| crystal | symmetry | method | result |
|---|---|---|---|
| ZnHf4N2 | Cmcm | DFT-r2SCAN | ρλ product along the least favorable axis 34.5 ×10⁻¹⁶ Ω m² |
| In2Ba4P | I4/mmm | DFT-r2SCAN | ρλ product along the least favorable axis 90.1 ×10⁻¹⁶ Ω m²; current spin polarization 5 % |
| ordered LaTe0.8S0.2 | I4/mmm | r2SCAN+rVV10 | ρλ product along the least favorable axis 44.3 ×10⁻¹⁶ Ω m² |
| InAu3Sr4 | Pmm2 | DFT-r2SCAN | ρλ product along the least favorable axis 40.8 ×10⁻¹⁶ Ω m² |
| Ni2Ho5Sb | I4/mcm | DFT-r2SCAN | ρλ product along the least favorable axis 27.9 ×10⁻¹⁶ Ω m² |
| PaCe2Rb3S6 | C2/m | r2SCAN+rVV10 | ρλ product along the least favorable axis 134 ×10⁻¹⁶ Ω m²; current spin polarization 69 % |
| PtIrNbTa | Pmmm | DFT-r2SCAN | ρλ product along the least favorable axis 7.71 ×10⁻¹⁶ Ω m² |
| Zn2Ag2Y | C2/m | DFT-r2SCAN | ρλ product along the least favorable axis 19.8 ×10⁻¹⁶ Ω m² |